DFT results

## amorphous InGaZnO4 of low density (4.75 g/cm³), In atom (bonded to 5 O; 3.96 Å from the defect) at an O vacancy holding one H (charge +1; as H on metal; the missing O was bonded to 1 In, 1 Ga and 1 Zn; nearest metals Zn at 1.8 Å, Ga at 2.2 Å, In at 2.2 Å, Ga at 3.2 Å and Zn at 3.7 Å)
DFT (r2SCAN) results
remark: not checked against measurements; a learned potential made the glass; without the cell's charged background, about 0.2 eV higher per unit of positive charge; with the core hole its sign may differ
initial-state In 1s core-level binding energy shift relative to the In average in the defect-free film: 0.13 eV
initial-state In 1s core-level binding energy shift relative to the same atom in the defect-free structure: -0.06 eV